Task: estimate the r²SCAN+rVV10 result for La6IrCl11 (C2/m).
Answer: cohesive energy Ec including the spin-orbit interaction 5.06 eV atom⁻¹

Q: What does r²SCAN give for Y4MgPt (F-43m)?
A: The cohesive energy Ec including the spin-orbit interaction is 4.41 eV atom⁻¹.